Simulation summary

With PET-OMATPES scaled to r²SCAN, in a cluster expansion on structures that the potential relaxed and DFT didn't, we obtain for CoPt$_{3}$ [Pm$\bar{3}$m, #221] a disordering temperature by a learned potential's cluster expansion, scaled to DFT of 1150 K, a temperature of full disorder by a learned potential's cluster expansion, scaled to DFT of 1170 K, a share of antisites at 1000 K by a learned potential's cluster expansion, scaled to DFT of 12.3 % and an ordering energy by a learned potential's cluster expansion, scaled to DFT of 52 meV per atom.